Simulation summary

## Ti₂AlO (P6₃/mmc, #194)
r2SCAN+rVV10 results
mean atomic volume: 12.7 A^3/atom

## RbKBaCu (P-3m1)
r2SCAN meta-GGA results
mean atomic volume: 57.0 A^3/atom

## CsKHfTaON₃ (Pbca, #61), temperature: 300
Boltzmann equation in PET-MAD, on a structure that the potential relaxed and DFT didn't results
proportion of lattice thermal conductivity due to interband phonon tunnelling at 300 K (Boltzmann transport, machine-learned interatomic potential): 41.55 %
four-phonon scattering fraction for heat-carrying phonons at 300 K (BTE, MLIP): 20.1 %
mean free path above which phonons carry half of the heat at 300 K (Boltzmann transport, machine-learned potential): 5.6 nm
κ_lat (a axis, 300 K, MLIP-BTE): 1.25 W/mK
lattice thermal conductivity along the b axis at 300 K from the Boltzmann transport equation with a machine-learning potential: 1.14 W/mK
lattice thermal conductivity along the c axis at 300 K (BTE, MLIP): 1.18 W/mK

## Tl₂Hg₄AlBr₃Cl₆ (P1, #1)
HSEsol results
high-frequency dielectric constant: 3.71
lowest zone-centre optical mode frequency: 16 cm^-1
frequency of the highest optical mode at the Γ point (LO–TO splitting included): 517 cm^-1